Task: estimate the r2SCAN result for Nb14InSn in Cmmm.
Answer: states at the Fermi level 1.04 per eV per atom

Task: estimate the r2SCAN result for Fe2Rh5Ge in Pbam.
Answer: states at the Fermi level 0.41 per eV per atom

Task: estimate the r2SCAN result for ScMn2BC in Cmcm.
Answer: states at the Fermi level 0.41 per eV per atom

Q: What does r2SCAN give for CrFe14Zn in Cmmm?
A: The states at the Fermi level is 0.53 per eV per atom.

Task: estimate the r2SCAN result for Sc12Co6Pt in Im-3.
Answer: states at the Fermi level 0.80 per eV per atom

Task: estimate the r2SCAN result for Pt12Cu3Al in P4/mmm.
Answer: states at the Fermi level 0.80 per eV per atom

Q: What does r2SCAN give for HoMnSi in Pnma?
A: The states at the Fermi level is 0.75 per eV per atom.

Q: What does r2SCAN give for NiRhIr2 in I-4m2?
A: The states at the Fermi level is 1.09 per eV per atom.

Q: What does r2SCAN give for CrFeIr6 in P4/mmm?
A: The states at the Fermi level is 0.79 per eV per atom.

Q: What does r2SCAN give for La2Ag5Al5 in Pmmm?
A: The states at the Fermi level is 0.32 per eV per atom.

Task: estimate the r2SCAN result for TiAs2 in I4/mcm.
Answer: states at the Fermi level 0.21 per eV per atom

Task: estimate the r2SCAN result for Sr2CrN3 in Cmcm.
Answer: states at the Fermi level 0.33 per eV per atom